amorphous SiO₂ surface with an OH density of 4.1 nm⁻², reaction Mo(CO)6 → Mo(CO)5* + CO at a full inhibitor layer of 1,3-dimethylimidazol-2-ylidene (bound by IMe + H* → C5H9N2*; 0.7 per nm²), 1.45 nm² cell, gas at 10 Pa; transition-state theory on optB88-vdW//r2SCAN+rVV10 (remark: not checked against measurements; one patch of a glass that a learned potential made; the slab has a lower form; with estimated vibrations); EA (Arrhenius) for volatile product desorption at 250 °C: 0.19 eV; 250 °C desorption rate constant of the gaseous product, as log10(k/s⁻¹): 11.7